Calculated properties

## TiSnSSe3 (Cm)
r²SCAN+D3(BJ) results
enthalpy of formation: -0.86 eV atom⁻¹

## Zr2Si (P-62m), (10-10) surface, 19.0 Å film
HSEsol results
remark: doubtful: it includes the strain energy of another functional's geometry
surface energy per unit area: 2.25 J/m^2